First-principles data

We ran r2SCAN+U+rVV10 shifted to the HSE06 gap on triclinic Cs₂TlTiBr₆ (P-1, No. 2) and found that its n at 589 nm along the indicatrix axis 22° from the crystallographic c axis is 1.96, its real part of the refractive index at 589 nm with the electric field 48° off the a axis is 1.98 and its refractive index for 589 nm light polarised at an angle of 55° to the b-axis is 1.99.
When monoclinic Eu₂InNbO₆ (P2₁/c, No. 14) is calculated with r2SCAN meta-GGA, the μ0M is 1.23 T.
We ran r2SCAN meta-GGA on monoclinic LiAgF₄ (C2/c, No. 15) and found that its Bader partial charge averaged over Li sites is 0.92 e, its Bader partial charge averaged over Ag sites is 1.55 e and its Bader partial charge averaged over F sites is -0.62 e.
When tetragonal ZrPd₆Zn (P4/mmm, No. 123) is calculated with r2SCAN meta-GGA, the lightness (L*) is 82, the a* coordinate in CIELAB color space is -1, the CIELAB yellow-blue coordinate b* is 3 and the CIELAB chroma C* is 3.
We ran r2SCAN meta-GGA on orthorhombic NiRhIr₂ (Pmm2, No. 25) and found that its plasma frequency ωp is 5.35 eV, its rms band velocity at the Fermi level is 3.91 ×10⁵ m/s, its ρλ is 7.60 ×10⁻¹⁶ Ω m², its minimum plasma energy ħω_p is 4.47 eV, its ħω_p (max) is 5.84 eV and its best-axis ρλ is 6.76 ×10⁻¹⁶ Ω m².
When monoclinic SrMg₁₁Pd (C2/m, No. 12) is calculated with r2SCAN meta-GGA, the single-crystal elastic constant C46 is 0.9 GPa.
When monoclinic Ca₃Mn₂WO₉ (P2₁/c, No. 14) is calculated with r2SCAN+U, the magnetization M is 0.53 μ_B/atom.
We ran r2SCAN+U+rVV10 shifted to the HSE06 gap on trigonal KAlVBr₆ (P-31c, No. 163) and found that its ordinary-ray index of refraction at a wavelength of 589 nm is 1.88 and its RI at 589 nm (along c) is 1.83.
When monoclinic Rh₃PtBi₄ (P2/m, No. 10) is calculated with r2SCAN meta-GGA, the computed band gap including spin-orbit coupling is 0.00 eV.
We ran r2SCAN meta-GGA on rhombohedral CaY₂Cu₂Al₇ (R-3m, No. 166) and found that its bulk resistivity times mean free path along the axis where the product is largest is 29.3 ×10⁻¹⁶ Ω m².
When Na2YbCdSb2 (Pmc21) is calculated with r2SCAN+rVV10, the Bader partial charge averaged over Na sites is 0.81 e, the Bader partial charge averaged over Yb sites is 1.36 e, the Bader partial charge averaged over Cd sites is 0.07 e and the Bader partial charge averaged over Sb sites is -1.52 e.
We ran r2SCAN meta-GGA on orthorhombic La₃PdAg₂ (Cmmm, No. 65) and found that its E_f is -0.43 eV/atom.